First-principles data

Task: estimate the PBEsol result for Si_{i} diffusion in rhombohedral perovskite lanthanum aluminum oxide (path: the lowest for long-range travel, charge 0) (remark: rough, as the host's stress is far from linear; depends on the cell's size; a rival form or path lies close; not checked against measurements).
Answer: migration volume ΔVm = ∂Em/∂P 13.9 Å3, strain derivative of the migration barrier for biaxial strain in the (001) plane (tensile positive) -311 meV/%, minimum strain derivative of the migration barrier over orientations, uniaxial stress along [100] (tensile strain positive) -267 meV/% and maximum strain derivative of the migration barrier over orientations, uniaxial stress along [100] (tensile strain positive) 143 meV/%